r2SCAN gives Cr3Mo2O12 (space group Pbcn) a volume per atom of 15.3 Å³ per atom.

r2SCAN predicts that triclinic AlHf8Ge14O48As (space group P1, No. 1) (no spin) has a volume per atom of 14.0 Å³ per atom.